First-principles data

Nb on Zr's site in monoclinic ZrO2 in P21/c (charge 0, spin 1/2, about C1 symmetry, nucleus: Zr with 7 O at 2.05 to 2.28 Å, 3.43 Å from the atom with the most spin) was studied in DD-PBE0 on HSE06 geometries (remark: not checked against measurements), where its quadrupole coupling eQVzz/h of ⁹¹Zr equals -23.2 MHz.